Simulation summary

Calculations on ZrSiTe (P4/nmm, #129) with r²SCAN+rVV10 yield a share of sunlight that a flat surface absorbs of 56 %, a plasmonic quality −ε1/ε2 at 633 nm of 0.00, a reflectance at 633 nm of 38 %, a transmittance of daylight through a film 10 nm thick of 34 %, a contrast of the reflectance between polarisations at 633 nm of 0 points and a ratio of the second-greatest to the greatest of the three principal plasma energies of 1. Calculations on Sb2(AsO4)(PO4) (P-1) with DD-r²SCANH with spin-orbit coupling yield an excess of the least direct gap over the band gap by DD-r2SCANH of 0.37 eV. With r²SCAN+rVV10, we obtain for ZrTiSe4 (Imma) a formation energy of -1.4 eV per atom. With r2SCAN meta-GGA, we obtain for Al3BS6 (P1) a density of 2.39 g/cm³, an energy above competing phases of 64 meV/atom and a cohesive energy of 4.46 eV/atom. Calculations on NaLiTeO4 (Pmc2_1, #26) with r2SCAN meta-GGA yield a static dielectric constant of 10. Calculations on CsTa3Te3 (P63/m) with r²SCAN+rVV10 yield a volume of 30 Å³ per atom. With r²SCAN+rVV10, we obtain for rubidium calcium scandium oxide (RbCa2ScO4) (Cmmm, #65) a density of 4.05 g/cm³, an energy above competing phases of 70 meV/atom and a cohesive energy of 5.68 eV/atom. Calculations on GeAs2 (Pmc2_1, #26) with optB86b-vdW yield a density of 4.92 g/cm³ and an energy above competing phases of 16 meV/atom. With r2SCAN meta-GGA, we obtain for AgCrGeS4 (Pm, #6) a largest atomic moment of 2.66 μB, a magnetisation of 0.00 T and a lead of parallel spins over the best other order of -38 meV per magnetic atom. Calculations on cubic GeTe (Fm-3m) with HSE06 hybrid DFT yield a calculated band gap of 0.4 eV. Experimentally, GeTe (R3m) has an optical gap of 0.8 eV (crystalline, approximate absorption edge, probably Burstein-shifted above the true gap). With r²SCAN+rVV10, we obtain for praseodymium osmium rhodium boride (Pr2Os3Rh3B4) (P6/mmm, #191) a spin polarisation of the current, negative for the minority spin of 0.0 %, a root-mean-square Fermi velocity of 3.50 10⁵ m/s, a lowest plasma frequency of any direction of 2.26 eV, a resistivity times mean free path of 17.7 10⁻¹⁶ Ω m², a resistivity times mean free path, along the best axis of 8.9 10⁻¹⁶ Ω m² and a resistivity times mean free path, along the worst axis of 34.8 10⁻¹⁶ Ω m². With r2SCAN meta-GGA, we obtain for copper cobalt rhodium oxide (Cu2CoRhO4) (C2/m, #12) an electronic permittivity of 10.29, a lowest optical vibration at Γ of 103 cm⁻¹, a highest vibration at Γ, with the longitudinal shift of 727 cm⁻¹ and a mean frequency of the polar vibrations of 577 cm⁻¹.